Formula & Case & Functional & Remark & Result \\
\hline
low-density a-InGaZnO$_{4}$ (ρ = 4.75 g/cm³) & In atom (neighbours O at 2.05, 2.07, 2.10, 2.13 and 2.22 Å; nearest metal Zn at 3.10 Å), defect-free quenched configuration #4 & DFT (r2SCAN) & not checked against measurements; a learned potential made the glass & initial-state In 1s binding-energy shift (relative to its element's mean in the defect-free film) -0.27 eV \\
amorphous phase of In-Ga-Zn-O with 3:1:2 cation stoichiometry & In atom (bonded to 5 O; 3.92 Å from the defect) at an O vacancy holding one H (charge +1; as H on metal; the missing O was bonded to 3 In; nearest metals In at 2.0 Å, In at 2.0 Å, In at 2.2 Å, Ga at 3.5 Å and Zn at 3.7 Å) & DFT (r2SCAN) & not checked against measurements; a learned potential made the glass; without the cell's charged background, about 0.2 eV higher per unit of positive charge; with the core hole its sign may differ & initial-state In 1s binding-energy shift (relative to its element's mean in the defect-free film) 0.39 eV; initial-state In 1s binding-energy shift (relative to the same atom without the defect) 0.19 eV \\
amorphous indium zinc oxide with an atomic In:Zn ratio of 1:5 & In atom (bonded to 5 O; 3.43 Å from the defect) at an O vacancy holding one H (charge -1; as H on metal; the missing O was bonded to 4 Zn; nearest metals Zn at 1.8 Å, Zn at 1.9 Å, Zn at 2.4 Å, Zn at 2.6 Å and Zn at 3.2 Å) & DFT (r2SCAN) & not checked against measurements; a learned potential made the glass; it may ionize in a larger cell; metals trap two of the electrons, and in HSE06 such forms are almost never as stable as charge +1; without the cell's charged background, about 0.2 eV higher per unit of positive charge; with the core hole its sign may differ & initial-state In 1s binding-energy shift (relative to its element's mean in the defect-free film) 0.49 eV; initial-state In 1s binding-energy shift (relative to the same atom without the defect) 0.04 eV \\
amorphous phase of In-Ga-Zn-O with 1:1:2 cation stoichiometry & In atom (bonded to 6 O; 3.34 Å from the defect) at interstitial H (charge -1; as H on metal; nearest metals Ga at 1.6 Å, Zn at 1.9 Å, Zn at 2.3 Å, In at 3.0 Å and Zn at 3.2 Å) & DFT (r2SCAN) & not checked against measurements; a learned potential made the glass; usually not the lowest form at this charge; includes a lasting rearrangement of the glass; without the cell's charged background, about 0.2 eV higher per unit of positive charge; with the core hole its sign may differ & initial-state In 1s binding-energy shift (relative to its element's mean in the defect-free film) 0.36 eV; initial-state In 1s binding-energy shift (relative to the same atom without the defect) -0.04 eV \\